{"compound": "clean Mo(110)", "system": "surface Mo atom (bonded to 10 Mo, and to 2 C and Co of the adsorbate; 0.2 Å below the adsorbate-free surface's top heavy atom) beside intact adsorbed Co(CO)3(NO), at a coverage of 0.89/nm²", "method": "PBEsol ΔSCF on r2SCAN+rVV10 geometries", "remark": "its lab check passed, but had no case like this", "binding energy of the Mo 3d5/2 photoemission line (zero at the Fermi level, calibrated using one measured line) [eV]": 227.40, "molybdenum 3d5/2 core-electron binding energy shift (ΔCEBE) from the same level in the substrate [eV]": -0.49}